DFT results

| Crystal | Space group | Method | Result |
|---|---|---|---|
| cubic HgTm$_2$Se$_4$ | Fd$\bar{3}$m | r2SCAN+rVV10 | average volume per atom 27.6 A^3/atom |
| tetragonal Bi$_2$Sc$_2$Ca$_2$As | I4/mmm | r2SCAN+rVV10 | V$_{zz}$ at the Ca nucleus -3.81 ×10²¹ V/m²; (V$_{xx}$ − V$_{yy}$)/V$_{zz}$ at the Ca site 0.00; unsigned quadrupole coupling constant (QCC) of Ca 3.76 MHz; highest NQR transition frequency for Ca 0.805 MHz; V$_{zz}$ at the Sc nucleus -8.87 ×10²¹ V/m²; (V$_{xx}$ − V$_{yy}$)/V$_{zz}$ at the Sc site 0.29 |